Calculated properties

With r²SCAN, we obtain for a (1 0 0)-oriented surface of Gd$_{3}$Ir in Pnma, #62 (outermost layer 2 Gd, subsurface Ir) a WF of 2.91 eV.
With DD-RSH-CAM, we obtain for the point defect Y$_{\mathrm{i}}$ in orthorhombic Y$_{2}$W$_{3}$O$_{12}$ a transition level ε(3+/2+) measured from the VBM of 4.77 eV and a transition level ε(3+/2+) measured down from the CBM of 4.17 eV.
Calculations on a (1 0 -2)-oriented surface of monoclinic PrSc$_{3}$(BO$_{3}$)$_{4}$ (outermost layer half a layer of B$_{4}$O$_{12}$, subsurface PrSc$_{3}$, from the bulk band edges) with r²SCAN (remark: 4f levels left out) yield an ionization potential of 7.71 eV.
Calculations on the Zr$_{\mathrm{Ga}}$-Ge$_{\mathrm{Ga}}$ associate in monoclinic Ga$_{2}$O$_{3}$ with r²SCAN yield a lowest obtained energy ΔE$_{min}$ at 4.47 Å defect spacing and charge +2, measured from the closest-pair configuration of -0.05 eV.
With r2SCAN with HSE06 band edges, we obtain for the point defect Ga$_{\mathrm{Se}}$ in chalcopyrite AgGaSe$_{2}$ in I-42d, #122 (remark: further charges may be stable) an emission bandwidth at 300 K for hole capture by a center of charge 0 of 0.24 eV.
Calculations on a (1 0 1)-oriented surface of CrMnAl in I4mm, #107 (outermost layer Mn, subsurface Al) with r²SCAN yield a WF of 3.85 eV.
Calculations on a neutral Pd vacancy in BaPd2As2 in P4/mmm (Pd-rich) with r²SCAN yield a formation enthalpy of 0.86 eV.
With r2SCAN with HSE06 band edges, we obtain for the point defect Ti$_{\mathrm{Ta}}$ in AlTaO$_{4}$ in I4$_{1}$md, #109 (remark: further charges may be stable) a transition level ε(0/-) measured from the VBM of 0.90 eV, a transition level ε(0/-) measured down from the CBM of 3.38 eV, a transition level ε(-/2-) measured from the VBM of 4.25 eV and a transition level ε(-/2-) measured down from the CBM of 0.02 eV.
Calculations on the point defect Se$_{\mathrm{P}}$ in Cu$_{4}$SnP$_{10}$ in R3m, #160 (Wyckoff 9b, (x, y, z) = (0.16, 0.84, 0.83)) with DD-RSH-CAM yield a transition level ε(+/0) measured from the VBM of 0.97 eV and a transition level ε(+/0) measured down from the CBM of 0.01 eV.
With r²SCAN, we obtain for a (1 1 0)-oriented surface of CaIn in Pm-3m, #221 (outermost layer CaIn, subsurface CaIn) an average surface stress (f$_{xx}$ + f$_{yy}$)/2 (positive in tension) of 1.4 N/m.
Calculations on a (1 0 0)-oriented surface of TaNb$_{2}$Ir in P4$_{2}$/mmc, #131 (outermost layer Nb$_{2}$Ir, subsurface Nb) with r²SCAN yield a WF of 4.41 eV.
With PBE0, we obtain for the Si$_{\mathrm{Hf}}$-B$_{\mathrm{Si}}$ associate in HfSiO$_{4}$ in I4$_{1}$/amd, #141 a pair binding energy for B$_{\mathrm{Si}}^{0}$ + Si$_{\mathrm{Hf}}^{0}$ -> (B$_{\mathrm{Si}}$–Si$_{\mathrm{Hf}}$)$^{0}$ (energy cost of separating the pair) of 1.46 eV, a pair binding energy for B$_{\mathrm{Si}}^{-}$ + Si$_{\mathrm{Hf}}^{0}$ -> (B$_{\mathrm{Si}}$–Si$_{\mathrm{Hf}}$)$^{-}$ (energy cost of separating the pair) of 1.09 eV, a pair binding energy for B$_{\mathrm{Si}}^{-}$ + Si$_{\mathrm{Hf}}^{-}$ -> (B$_{\mathrm{Si}}$–Si$_{\mathrm{Hf}}$)$^{2-}$ (energy cost of separating the pair) of 0.46 eV and a pair binding energy for B$_{\mathrm{Si}}^{-}$ + Si$_{\mathrm{Hf}}^{2-}$ -> (B$_{\mathrm{Si}}$–Si$_{\mathrm{Hf}}$)$^{3-}$ (energy cost of separating the pair) of -0.37 eV.
Calculations on a (1 1 0)-oriented surface of Ca$_{2}$SbF in Cmce, #64 (outermost layer F, subsurface Ca) with r2SCAN+rVV10 yield a surface energy σ of 0.88 J/m2.
With RPA+ on r2SCAN's orbitals, we obtain for H$_{\mathrm{i}}$ migration in polar orthorhombic HfO$_{2}$ (-1 charge state) (remark: this method missed its lab check) a barrier height for migration in the [1 0 0] direction of 0.76 eV.
With HSE, we obtain for the Sn$_{\mathrm{Zn}}$-Sn$_{\mathrm{Zn}}$ associate in wurtzite ZnO in P6$_{3}$mc, #186 (remark: Sn_Zn–Sn_Zn(+4) may not be converged) a metastable transition level ε(4+/3+) measured from the VBM of 1.53 eV and a metastable transition level ε(4+/3+) measured down from the CBM of 1.00 eV.
Calculations on the random-alloy phase of CaFe$_{3}$CuAl$_{8}$ in I4/mmm, #139 with r²SCAN yield a volume of 14.9 Å^3/atom.
Calculations on a (1 1 0)-oriented surface of GdV$_{2}$Al$_{20}$ in Fd-3m, #227 (outermost layer half a layer of VAl, subsurface 2 Al) with r²SCAN yield an average surface stress (f$_{xx}$ + f$_{yy}$)/2 (positive in tension) of 2.4 N/m.
Calculations on CoGa$_{2}$Se$_{4}$ in P-3m1, #164 with r2SCAN+rVV10 yield a net moment μ$_{net}$ of the free-standing layer of 1 μB per formula unit, a vertical distance between the top and bottom atoms of a layer of 9.35 Å, a relaxation strain of the exfoliated layer of 0.0 %, a stacking period per layer in the parent crystal of 12.63 Å and a shortest interlayer contact distance d$_{min}$ of 3.94 Å.
With r²SCAN, we obtain for a (0 0 1)-oriented surface of RbHg$_{2}$ in Imma, #74 (outermost layer 2 Hg, subsurface Rb) a perpendicular relaxation of the outermost mercury atoms away from the slab's central plane of -0.12 Å.
With r2SCAN+rVV10 with HSE06 band edges, we obtain for the point defect Va$_{\mathrm{Bi}}$ in BiScS$_{3}$ in P2$_{1}$/m, #11 (remark: further charges may be stable) a zero-phonon line for hole capture in charge state 0 of 1.09 eV, a reorganisation energy λ for hole capture by a centre of charge 0 of 0.63 eV, an average vibrational quantum for hole capture by a center of charge 0 of 17 meV, a lower bound to the Huang-Rhys S factor for hole capture at a centre in charge state 0 of 37.3, a crossing-point barrier for nonradiative multiphonon hole capture by the center in charge state 0 of 0.08 eV and a luminescence peak if a centre of charge 0 captures a hole radiatively of 0.46 eV.
With r2SCAN with HSE06 band edges, we obtain for the point defect Va$_{\mathrm{O}}$ in Sn(SO$_{3}$)$_{2}$ in P2$_{1}$/c, #14 (4e site (0.27, 0.16, 0.21)) a transition level ε(2+/+) measured from the VBM of 0.94 eV, a transition level ε(2+/+) measured down from the CBM of 3.44 eV, a transition level ε(+/0) measured from the VBM of 1.79 eV, a transition level ε(+/0) measured down from the CBM of 2.59 eV, a transition level ε(0/-) measured from the VBM of 3.11 eV and a transition level ε(0/-) measured down from the CBM of 1.26 eV.
Calculations on the (001) surface of Ba8IrPt2Au in Cmmm (ending in Ba2Au over Pt and, on the other side, ending in Pt over 2 Ba) with r²SCAN yield an average surface energy of the two slab faces of 0.52 J/m2 and an average tensile surface stress (τ$_{11}$ + τ$_{22}$)/2 of 0.3 N/m.
With r²SCAN, we obtain for a (0 1 1)-oriented surface of Cd$_{2}$P$_{2}$O$_{7}$ in P-1, #2 (outermost layer half a layer of O, subsurface Cd, from the bulk band edges) an ionization potential of 7.73 eV.
Calculations on the point defect Cd$_{\mathrm{Zn}}$ in ordered Cd$_{0.75}$Zn$_{0.25}$Te in P-43m, #215 (at the chemical potential limit most favorable to the defect) with r2SCAN+rVV10 with HSE06 band edges yield a defect formation energy E^f for a mid-gap Fermi level of -0.04 eV.